{"formula": "tetragonal RhCoZr₄", "sg": "No. 123", "case": "SL with (m, n) = (1, 1)", "xc": "r2SCAN", "magnetic moment [μ_B/atom]": 0.20}
{"formula": "orthorhombic PtTiSi₂", "sg": "No. 63", "xc": "HSE06", "calculated bandgap [eV]": 0.00}
{"formula": "tetragonal GaAlCo₄Nb₂", "sg": "No. 123", "case": "SL with (m, n) = (1, 1)", "xc": "LDA", "magnetic moment [μ_B/atom]": 0.41}
{"formula": "orthorhombic AgCdZn₄NiFe", "sg": "No. 25", "case": "SL with (m, n) = (2, 2)", "xc": "PBEsol", "mass density [g/cc]": 8.908, "⟨d_NN⟩ [Å]": 2.669, "length of lattice vector a [Å]": 3.738, "unit-cell edge length b [Å]": 5.451, "lattice constant c [Å]": 10.91, "average distance from Cd to its 12 nearest neighbors [Å]": 2.712}
{"formula": "orthorhombic Au₄Pd", "sg": "No. 71", "xc": "PET-OMAD-S (machine-learned potential)", "volume per atom [A^3/atom]": 16.4}
{"formula": "tetragonal TaSbRh₆", "sg": "No. 123", "case": "SL with (m, n) = (1, 1)", "xc": "optB88-vdW", "electronic density of states near the Fermi level (within about 0.4 eV) [states/eV per atom]": 0.686}
{"formula": "trigonal AgPt₂", "sg": "No. 164", "xc": "rMS-RPBEl", "ΔH_f [eV per atom]": 0.01}
{"formula": "ScNbCN", "sg": "P-6m2", "case": "2 + 2 superlattice", "xc": "PET-OMat-S (machine-learned potential)", "volume per atom [A^3/atom]": 11.5}